crystal	case	method	remark	ΔE<sub>seg</sub> vs. mid-slab site (< 0 if segregation is favored) [eV per Al]
a free-standing (111) film of 6 cation layers cut from monoclinic (P21/c) ZrO2	bare, doped with 2 Al for Zr and 1 O vacancy per 49 Å² cell, dopants in the outermost cation layer	r2SCAN+rVV10	this method missed its lab check	-0.911
free-standing (-111) slab of monoclinic (P21/c) HfO<sub>2</sub> with 6 cation layers	with 2 H2O taken up on each face, doped with 1 Al for Hf and 1 interstitial H per 44 Å² cell, dopants in the outermost cation layer	one-shot HSE06 on r2SCAN+rVV10 orbitals and geometries	the same calculation in r2SCAN+rVV10 missed its lab check	-0.841